DFT results

When the (110) surface of tetragonal WSi2 (I4/mmm) (6.9 Å film) is calculated with PBE, the ⟨dNN⟩ is 2.542 angstrom, the film thickness measured between the outermost atomic centers is 4.680 angstrom and the smallest interatomic separation is 2.514 angstrom.
When a neutral gallium-site vacancy (V_{Ga}) (site 5 of 6) in Ga6Al2P7As (#156) (48-atom cell, from the pure elements) is calculated with MACE-MPA-0 (machine-learned potential), the defect formation energy is 3.18 eV.